Simulation summary

According to PET-OMat-S (machine-learned potential), a neutral Se-on-S antisite in WMoS2Se2 (P-6m2) (24-atom cell, from the pure elements) (remark: doubtful: it includes the strain energy of another functional's geometry) has an E$_{f}$ of 0.42 eV. At the PBE level, a neutral Ti monovacancy (v$_{\mathrm{Ti}}$) in TiVO$_{4}$ (Cmmm, #65) (+1% biaxial strain in the (001) plane ({001} in the parent tetragonal cell), 24-atom supercell, referenced to the pure elements) shows an E$_{f}$ of 7.69 eV. At the MACE-MPA-0 (machine-learned potential) level, neutral Cu at an interstitial site (Cu$_{\mathrm{i}}$) in GeSi$_{2}$ (C2/m, #12) (in the germanium-rich limit, using a cell of 36 atoms) shows an E$_{f}$ of 1.25 eV. At the PBE level, a neutral C vacancy (site 1 of 3) in W2Mo3C5 (P-6m2) (40-atom cell, from the pure elements) shows an E$_{f}$ of 2.46 eV.